* CsCl-type InRh, Pb-for-In substitution (Pb_In), 1 in 16: mBEEF DOS near E_F (about ±0.4 eV) 0.544 states/eV per atom
* Al₂Ga₂PSb₃ (space group Cm): HSE formation energy per atom -0.31 eV atom⁻¹
* CdY₂Se₄ (space group I4₁/amd), S-for-Se substitution (S_Se), 1 in 16: DFT-LDA (remark: doubtful: it includes the strain energy of another functional's geometry) substitution energy -0.49 eV
* Sc₂GeSe₄ (space group R3m), neutral Se vacancy (V_Se) (site 1 of 4), 28-atom cell, from the pure elements: rVV10 formation enthalpy 2.21 eV
* Ga₆InP₄As₃ (space group Cm), neutral P vacancy (V_P) (site 2 of 4), 42-atom cell: GGA-PBEsol (remark: doubtful) net magnetic moment of the simulation cell (spin only) 0.373 Bohr magnetons, highest spin magnetic moment among all atomic sites 0.035 Bohr magnetons
* Ba2SrMg (space group P4mm), (110) surface, 12.0 Å film: r²SCAN calculated band gap E_g 0.00 eV
* Hf₈C₄N₃ (space group C2/m), neutral O interstitial (Oᵢ), 30-atom cell, from the pure elements: r2SCAN+D3(BJ) formation enthalpy -5.29 eV
* CuNiPdLa₂ (space group P2₁/m), (010) slab, 14.5 Å film: HSE calculated band gap E_g 0.00 eV